Computed values

* InZrSbO6 (space group P2): r²SCAN+rVV10 magnetization M 0.00 Bohr magnetons per atom
* MnGaSi (space group P4/nmm): r²SCAN density 7.01 g/cm³, energy above the convex hull of competing phases 96 meV atom⁻¹, atomisation energy per atom 3.71 eV per atom
* YRhOsS5 (space group C2/m): r²SCAN+rVV10 E_f -1.07 eV per atom
* Ba2WS5 (space group Pnma): r²SCAN energy above the convex hull of competing phases 26 meV atom⁻¹
* GdBrCl (space group P63mc): r²SCAN+rVV10 (remark: the magnetic order is undecided) magnetization M 2.67 Bohr magnetons per atom
* Nb3In (space group Pm-3n), (321) surface: r²SCAN E_surf 2.06 J/m2
* Ca2ZrS4 (201) (space group Cmmm): r²SCAN+rVV10 valence band maximum below the vacuum level 5.60 eV
* IrCuSi2 (space group Pmc21): r²SCAN E_f -0.32 eV per atom